DFT results

formula	space group	system	functional	remark	result
Co₂NiPt₂	R3m, rhombohedral	-	EAM (force field)	without LO-TO splitting	highest zone-center phonon frequency 271 cm-1
Ni₁₂AlAgCu₂	P-1, triclinic	-1.5% biaxial strain in the (010) plane	DFT-PBEsol	-	volume 10.9 Å³/atom